Simulation summary

An ordered monolayer of the carboxylic acid C3H6O2 (R-COOH → RCOO* + H*, R = ethyl, H* on a surface anion) on rutile TiO<sub>2</sub>, clean (110) surface (3.49 molecules per nm², 2 per cell) was studied in rev-vdW-DF2 (remark: sensitive to the slab's thickness; protons moved, so the layer isn't quite the equation's product), where its ⟨N<sub>bonds</sub>⟩ (molecule–surface) equals 1.5 per molecule and its average distance from the adsorbate's O to the surface Ti atoms it is bonded to equals 2.11 Å.
An ordered monolayer of C6H6O (R-OH → RO* + ½ H2, R = phenyl) on bare W(110) surface (4.72 molecules per nm², 2 per cell) was studied in rev-vdW-DF2 (remark: a ring has leant over, and binds through its carbons), where its ⟨N<sub>bonds</sub>⟩ (molecule–surface) equals 6 per molecule, its average distance from the adsorbate's O to the surface W atoms it is bonded to equals 2.00 Å and its average distance from the adsorbate's C to the surface W atoms it is bonded to equals 2.47 Å.
Within rev-vdW-DF2, an ordered monolayer of the thiol C2H6S (R-SH → RS* + ½ H2, R = ethyl) on bare Pt(111) surface (4.28 molecules per nm², 2 per cell) is found to have a ⟨N<sub>bonds</sub>⟩ (molecule–surface) of 2.5 per molecule and an average distance from the adsorbate's S to the surface Pt atoms it is bonded to of 2.43 Å.
Within rev-vdW-DF2, an ordered monolayer of the alkyne C8H6 (R-C≡CH → RCC* + ½ H2, R = phenyl) on bare Rh(111) surface (3.22 molecules per nm², 1 per cell) is found to have a ⟨N<sub>bonds</sub>⟩ (molecule–surface) of 5 per molecule and an average distance from the adsorbate's C to the surface Rh atoms it is bonded to of 2.06 Å.